Computed values

1. P2Se (P21/m), Pb substituting for P (next to 3 P), 1 in 16: HSE06+D3(BJ) (remark: doubtful: it includes the strain energy of another functional's geometry) energy of substitution 1.14 eV